Computed values

formula	system	theory	remark	result
hydroxylated (101) face of α-cristobalite (SiO2) bearing 4.9 Q³ silanols per nm²	etch step (*O)3SiCl + HF(g) + H2O(g) → (*O)2SiClF + *OH + H2O(g) (HF breaking the Si-O back bond, with H2O as the proton's relay), 1.63 nm² surface cell	r²SCAN+rVV10	-	new Si-F bond length in the product 1.59 Å; new O-H bond length in the product 0.96 Å
(100) silicon with a 2×1 dimer reconstruction and every dimer atom singly F-terminated	etch step (*Si)CF3 → *SiF + CF2(g) (CF2 leaving; once the site has reacted with 2 F2; C in place of the reacting Si atom), 1.18 nm² surface cell	r²SCAN+rVV10	may include the relief of strain in an etched pit; other bonds change too	new Si-F bond length in the product 1.61 Å